Simulation summary

orthorhombic Co7Fe3 in Amm2 was studied in SevenNet-0 (machine-learned potential), where its lowest zone-center optical phonon frequency (negative if imaginary) equals 63.55 cm^-1.